Simulation summary

## clean W(110) vs. a-Si<sub>3</sub>N<sub>4</sub>, σ(NH<sub>2</sub>) = 4.3 nm⁻², σ(NH) = 4.3 nm⁻², initial uptake of MoCl5 after the inhibitor bis(dimethylamino)dimethylsilane (100 Pa; a layer with a one-molecule gap in each cell wherever it stays), precursor at 10 Pa
transition-state theory on rev-vdW-DF2//r2SCAN+rVV10 (no better than guessing on published processes) results
remark: this method missed its lab check on sticking probabilities; first steps on ideal surfaces, not a film's selectivity; one patch of a glass that a learned potential made; the limits are for a further step that takes 1 s or no time; the slab has a lower form; this approach missed its lab check on selectivity; uptake on Si3N4 may be too high; uptake on W(110) may be too high
lower limit of log10 of the uptake-rate ratio W(110)/Si<sub>3</sub>N<sub>4</sub> at 550 °C: 0.4
upper limit of the log10 uptake-rate ratio W(110)/Si<sub>3</sub>N<sub>4</sub> at 550 °C: 1.4